Simulation summary

According to vdW-DF2, Hf3Ni4Zn2 in C2/m (remark: doubtful: it includes the strain energy of another functional's geometry) has a formation energy per atom of -0.4 eV atom⁻¹.
According to rMS-RPBEl, Ti₂CoZn in P4/mmm has a formation energy per atom of -0.3 eV atom⁻¹.
According to r2SCAN+D3(BJ), CsCdTlP₂ in C2/m (remark: doubtful: it includes the strain energy of another functional's geometry) has a formation energy per atom of -0.2 eV atom⁻¹.
At the HSE level, ZrPdGe in P6̄m2 shows a formation energy per atom of -1.0 eV atom⁻¹.
At the GGA-PBEsol level, CaLaNi4Ge4 in P4/mmm shows a formation energy per atom of -0.7 eV atom⁻¹.
At the r²SCAN level, Ca₂MoO₅ in I4mm shows a formation energy per atom of -2.7 eV atom⁻¹.
According to GGA-PBEsol, YPd₅Te in P4/mmm has a formation energy per atom of -0.6 eV atom⁻¹.
According to r²SCAN, Hf₅MoIr₄ in P4/mmm has a formation energy per atom of -0.8 eV atom⁻¹.
At the rVV10 level, CuSnSb in I4mm shows a formation energy per atom of 0.2 eV atom⁻¹.
According to LAK, V₄Mo₃Ru in P4/mmm (remark: doubtful: it includes the strain energy of another functional's geometry) has a formation energy per atom of -0.2 eV atom⁻¹.
At the SevenNet-l3i5 (machine-learned potential) level, PdAu4Ag in F-43m shows a formation energy per atom of 0.1 eV atom⁻¹.
At the GGA-PBEsol level, MnInGe in I4mm shows a formation energy per atom of 0.2 eV atom⁻¹.
According to vdW-DF-cx, PdNi8CuSn2 in P3m1 (remark: doubtful: it includes the strain energy of another functional's geometry) has a formation energy per atom of 0.0 eV atom⁻¹.
At the GGA-PBEsol level, Ni₈Al in I4/mmm shows a formation energy per atom of -0.2 eV atom⁻¹.
According to r2SCAN+D3(BJ), LaAgS in P4/nmm has a formation energy per atom of -1.2 eV atom⁻¹.
At the r2SCAN-L level, RbAgCu₂H₄ in F4̄3m shows a formation energy per atom of 0.2 eV atom⁻¹.
At the GGA-PBEsol level, NbMnGa in P63/mmc shows a formation energy per atom of -0.2 eV atom⁻¹.
According to WC, In₄Ga₂N₃As₃ in P3m1 (remark: doubtful: it includes the strain energy of another functional's geometry) has a formation energy per atom of 0.0 eV atom⁻¹.
At the GGA-PBEsol level, In4PSb3 in I222 shows a formation energy per atom of 0.0 eV atom⁻¹.
According to AM05, La4ScSbSe2 in P2/m (remark: doubtful: it includes the strain energy of another functional's geometry) has a formation energy per atom of -1.1 eV atom⁻¹.
According to GGA-PBEsol, Ba₂Lu₂O₅ in C2/m has a formation energy per atom of -3.2 eV atom⁻¹.
According to GGA-PBEsol, Ti2Nb3Ni5 in P4/mmm has a formation energy per atom of -0.2 eV atom⁻¹.
At the PET-OMat-S (machine-learned potential) level, Ba₄Zn₆AlTlSn₈ in I4̄2m shows a formation energy per atom of -0.4 eV atom⁻¹.
According to PET-MAD-S 1.6 (machine-learned potential), AlGaS₂Te in Pmm2 has a formation energy per atom of -0.9 eV atom⁻¹.
At the r²SCAN level, Lu₃HfZn₂Al₆ in R3m shows a formation energy per atom of -0.5 eV atom⁻¹.
According to r²SCAN, Ni₃ZnAl₂ in P4/mmm has a formation energy per atom of -0.6 eV atom⁻¹.
At the TM level, InGaB₂P₄ in P1 (remark: doubtful: it includes the strain energy of another functional's geometry) shows a formation energy per atom of 0.0 eV atom⁻¹.
According to BEEF-vdW, RhCo₃Ag in R3m has a formation energy per atom of 0.2 eV atom⁻¹.
At the r²SCAN level, Mg2CdSn2S5 in R3m shows a formation energy per atom of -0.9 eV atom⁻¹.
At the HSE level, MoGa6 in Fm-3m shows a formation energy per atom of 0.1 eV atom⁻¹.
At the DFT-LDA level, Ba₂SrIrO₆ in Fm3̄m (remark: doubtful: it includes the strain energy of another functional's geometry) shows a formation energy per atom of -2.4 eV atom⁻¹.
According to r2SCAN-L, Ca5Pb4Al in P4/mmm has a formation energy per atom of -0.5 eV atom⁻¹.